{"compound": "hexagonal ordered Y2CTe0.5S0.5", "space_group": "No. 187", "method": "DFT-r2SCAN", "DOS-weighted average of E − E_F over occupied Te 5p states [eV]": -3.01, "electron occupation of the 3p subshell per sulfur atom": 4.8, "DOS-weighted average of E − E_F over occupied S 3p states [eV]": -4.04}
{"compound": "B1 LaP", "method": "r²SCAN+rVV10", "solar absorptance at zero transmittance [%]": 66, "light transmittance τ_v of a 10 nm layer [%]": 48, "mean imaginary part of the interband dielectric function from 800 to 2500 nm": 9.3}